Formula; Space group; Case; Theory; Work function φ [eV]
Ta5NbW6(001) slab; Immm; 20.4 Å slab; r²SCAN; 4.85